First-principles data

Sn3O4 (space group P2_1/c, No. 14) by G0W0 from r2SCAN (with r2SCAN's spin-orbit coupling added) => theoretical G0W0+SOC direct–fundamental gap difference 0.24 eV